YHoSe₂Br₂ (space group Pmm2)
functional: r²SCAN+rVV10
in-plane electron effective mass: 0.98 m_0
electron effective mass for density of states calculations: 1.6 m_0
effective conduction band density of states (300 K): 4.9e+19 per cm³
gap to the next-higher conduction band: 0.04 eV
effective mass of holes: 0.79 m_0
in-plane mh*: 0.53 m_0